Q: What does r2SCAN+rVV10 give for initially bare Mo(110), after adsorbing 10.7 F per nm² (0.84 nm² cell) (remark: this method missed its lab check on level shifts)?
A: The work function is 5.93 eV and the work function change upon surface modification is 1.27 eV.

Q: What does PBEsol on rescaled r2SCAN geometries give for a suspended (0001)-oriented film, 0.64 nm in thickness, of Ru in P6₃/mmc (3 monolayers) (remark: this method missed its lab check on elements' work functions)?
A: The work function is 5.10 eV.